First-principles data

Nb4Ru (R-3m)
functional: PET-OMAD-S (machine-learned potential)
cell volume per atom: 17 Å^3/atom

HfTe5, 2D form
functional: LDA
calculated largest spacing between adjacent energy levels near the Fermi level: 0.344 eV
calculated occupied-unoccupied gap: 0.344 eV

EuGa2Al2 (I4/mmm), (100) surface, 6.3 Å film
functional: HSE06
net magnetic moment μ: 1.4 μB per atom

Sc4FeGa3 (P4/mmm)
functional: LDA
electronic DOS in a window of about ±0.4 eV centered on the Fermi energy: 0.539 states/eV per atom

Cd6S4SeTe (R3), neutral Cd vacancy (next to 4 S), 24-atom cell
functional: r2SCAN
remark: doubtful: the moment doesn't fit the electron count, so bands are partly filled on this k-mesh
net spin magnetization integrated over the cell: 0.716 μ_B
maximum atom-resolved spin moment: 0.139 μ_B

Hf3PtSe8 (C2/m)
functional: rVV10
heat of formation: -1.0 eV atom⁻¹

B20 NiSi (P2_13)
functional: LDA
electronic DOS in a window of about ±0.2 eV centered on the Fermi energy: 0.330 states/eV per atom

Li2ZnGeO4 (Pmn2_1), (010)-oriented surface, 11.0 Å thin film
functional: HSE06
calculated energy band gap: 5.1 eV

Ba3Pt7Pd2 (C2/m), neutral Vac_{Pt} center (7-fold site), simulation box of 36 atoms
functional: r2SCAN+SOC
electronic DOS in a window of about ±0.4 eV centered on the Fermi energy: 0.523 states/eV per atom

BaAgSn (P4/nmm)
functional: PBEsol+SOC
remark: without LO-TO splitting
maximum zone-center phonon frequency (no LO-TO splitting): 139 cm⁻¹

FeCu2Al4 (I4/mmm), (101)-oriented surface, 7.6 Å thin film
functional: HSE06
work function Φ: 4.6 eV

ZrMoO4 (I4_1/amd), Hf_{Zr} center, substituted fraction x = 1/4
functional: PBEsol
remark: doubtful
calculated largest spacing between adjacent energy levels near the Fermi level: 0.704 eV